[ωB97M-V//r2SCAN+rVV10] O2/α-Al2O3(1-102) adsorption system, bare surface, undissociated, 0.82 molecules/nm² (remark: not checked against measurements): binding energy to the surface (negative if bound) = -0.28 eV
[harmonic transition-state theory on r2SCAN+rVV10//rev-vdW-DF2] reaction Ru(cod)(CO)3* → Ru(cod)(CO)2* + CO* on Ru(0001) precovered with 7.5 NH per nm², 1.59 nm² cell, cod: 1,5-cyclooctadiene (remark: the same calculation in rev-vdW-DF2 missed its lab check on clean surfaces' barriers; it may split as it lands; the layer has a lower arrangement that the search missed; may be too fast, as any rise to the separated fragments isn't counted): decadic logarithm of the forward rate coefficient in s⁻¹ at 200 °C = 11.6, decadic logarithm of the forward rate coefficient in s⁻¹ at 300 °C = 11.8, decadic logarithm of the forward rate coefficient in s⁻¹ at 400 °C = 12.0
[r²SCAN] bixbyite yttrium(III) oxide, vacancy–nitrogen defect pair (V_Y–N_O), charge +2, C1 symmetry, local vibrational mode: the highest of 3: KE(defect N)/KE(mode) = 0.52, mode kinetic energy fraction on O at 1.26 Å from the defect's N = 0.32, mode kinetic energy fraction on O at 1.27 Å from the defect's N = 0.17, vibration angle of the defect's N atom from a ⟨111⟩ direction = 10 deg
[TASK] Ge-site vacancy close to the SiO2/Si0.25Ge0.75(001) interface with relaxed Si0.25Ge0.75, 3.3 Å from interface 2 on the Si0.25Ge0.75 side, at a site with 3 Ge and 1 Si nearest neighbours (remark: one site in one model; a nearby site is lower; a lower state of another sort isn't counted; the same calculation in HSE06 missed its lab check): ε(0/-1) − E_VBM, Si0.25Ge0.75 = 0.01 eV, ε(-1/-2) − E_VBM, Si0.25Ge0.75 = 0.63 eV
[r2SCAN ΔSCF on HSE06 geometries] 4H-SiC with SiO2 films on its polar faces, Si atom (bonded to 1 H at 1.46 Å and 3 C at 1.87 to 1.92 Å; bonded to the added H; 0.8 Å into the 4H-SiC from the interface at the Si face (0001) of 4H-SiC) at an O vacancy with added 2 H (charge 0; 1.0 Å into the amorphous SiO2 from the interface at the Si face (0001) of 4H-SiC) in a stack (remark: atoms' shifts narrowly missed their lab check; one small model of the interface; the frozen core made Si's shifts 12% too large in test molecules): ΔBE (Si 2p, same atom, with defect minus without) = -0.83 eV
[r²SCAN] vanadium disilicide (P6222), C40 crystal, shear plane (11-21), shear direction [-12-1-3], cell otherwise free to relax: shear stress based on instantaneous area at a shear strain γ of 1.4% = 2.22 GPa, shear stress based on instantaneous area at a shear strain γ of 3.5% = 5.52 GPa, shear stress based on instantaneous area at a shear strain γ of 7% = 10.8 GPa, shear stress based on instantaneous area at a shear strain γ of 10.5% = 15.5 GPa, shear stress based on instantaneous area at a shear strain γ of 14% = 19.4 GPa, shear stress based on instantaneous area at a shear strain γ of 17.5% = 22.1 GPa
[r2SCAN+rVV10] tetragonal (P42/nmc) ZrO2 co-doped with 9.38 at.% Ga and 9.38 at.% V (cation basis), zero stress, one Zr26Ga3V3O64 special quasirandom structure (SQS) (remark: the tetragonal cell is distorted, and is tetragonal only on average): crystal density = 5.815 g/cm³, effective polar optical phonon frequency = 258 cm^-1
[HSE06] HfZrO4 (Pc), Sc on Hf's site next to Ta on Hf's site, polar orthorhombic phase, Hf and Zr in alternate (001) planes, charge +1, spin 1/2, about C1 symmetry, nucleus: Zr with 7 O at 2.02 to 2.27 Å, 2.27 Å from the atom with the most spin (remark: the isotropic part is numerically unsure by about 3 MHz; the isotropic part lacks core polarization): ⁹¹Zr isotropic hyperfine coupling constant = 7.70 MHz
[PBEsol on HSE06 geometries] wurtzite gallium(III) nitride (P63mc), calcium-for-gallium substitution, charge +1, spin 1, about Cs symmetry, nucleus: Ca with 4 N at 2.19 to 2.26 Å, part of the defect, 2.26 Å from the atom with the most spin (remark: the isotropic part lacks core polarization): isotropic hyperfine coupling constant a_iso of ⁴³Ca = 4.20 MHz, anisotropic ⁴³Ca hyperfine constant b (A∥ = a + 2b) = 1.88 MHz
[HISS + one-dimensional multiphonon theory with HSE06 coupling] wurtzite AlN (P63mc), Co on Al's site, net spin 3 μB at charge -1 and 2 μB at charge -2 (remark: such values missed their lab check badly, and real capture can be far faster): σn (direct multiphonon, 300 K, q = -1) = 4.9e-18 cm²
[r2SCAN on HSE06 geometries] HfSiO4 (I41/amd), F on O's site next to Ti on Hf's site, charge -1, spin 1, about Cs symmetry, nucleus: Si with 4 O at 1.61 to 1.64 Å, 3.61 Å from the atom with the most spin (remark: the isotropic part lacks core polarization): A_iso(²⁹Si) = -3.26 MHz, anisotropic HF interaction constant b for ²⁹Si (defined by A∥ = a + 2b) = -0.29 MHz
[r2SCAN+rVV10] (0001) face of beta-Si3N4 carrying 6.0 NH2 sites and 6.0 NH sites per nm², band of the wag of NH2 bonded to Si (one mode per cell) at the reacting site before the step N-Hf(NH2)(NMe2)2* + NH3 → N-Hf(NH2)2(NMe2)* + HNMe2 (earlier: Hf(NMe2)4 binds at N-H and loses NMe2 as HNMe2, then NH3 replaces the grafted group's NMe2 with NH2, releasing HNMe2), simulation cell of 1.5 nm² (remark: not checked against measurements; less sure, as it couples to atoms that were held): IR intensity per cell with the field normal to the surface = 19 km/mol
[optB88-vdW//rev-vdW-DF2] Si2H6* + Cl* → SiH3SiH2* + HCl* at the Si-terminated (10-12) facet of NbSi2 with 9.1 Cl per nm² already preadsorbed, A = 1.53 nm² (remark: the same calculation in rev-vdW-DF2 missed its lab check on clean surfaces' barriers; the surface itself rearranges; the layer rearranges into a lower form than its reference; the layer rearranges into a higher form than its reference, and a lower one may exist; an adsorbed state may be short-lived; the layer has a lower arrangement that the search missed; the barrier may be too high, as the path starts above the reactants' lowest state; the search may have missed a lower arrangement of the layer; may include a further rebuilding of the surface): activation barrier for the back reaction starting from separately adsorbed products = 0.98 eV
[transition-state theory on RPBE//r2SCAN+rVV10] clean GaAs(110), reaction CCl4(g) → CCl3* + Cl* (dissociative adsorption; CCl3 goes to the As atom and Cl to the Ga atom) at two bonded surface atoms (bare Ga and bare As), 1.35 nm² cell (remark: r2SCAN+rVV10 missed its lab check on barriers): common logarithm of the barrier-crossing frequency per free site, in s⁻¹, from the gas at 1 Torr and 400 °C = -3.8, common logarithm of the barrier-crossing frequency per free site, in s⁻¹, from the gas at 1 Torr and 550 °C = -2.5, common logarithm of the barrier-crossing frequency per free site, in s⁻¹, from the gas at 1 Torr and 700 °C = -1.7
[r²SCAN] zinc-blende-type GaN alloyed with Be and Si at cation fractions of 16.7% and 16.7%, respectively, zero stress, one Ga32Be8Si8N48 special quasirandom structure (SQS) (remark: not checked against measurements): energy difference from the wurtzite phase, E − E_wurtzite = -15.9 meV per formula unit
[ωB97M-V/SMD//B3LYP-D4] initial intermediate in aqueous-phase Si–Ge bond breaking by HF in the Si(GeH3)(SiH3)(OH)–GeH3 cluster model of SiGe, 3 further explicit waters, etchant at 1 mol/L, associative path; at this point: adduct: Wiberg bond order between the central Si and the leaving Ge = 0.91, IAO atomic charge at the Si centre = 0.83 e, IAO partial charge of the leaving germanium atom = 0.14 e, Wiberg bond index of the newly formed Si–F bond = 0.35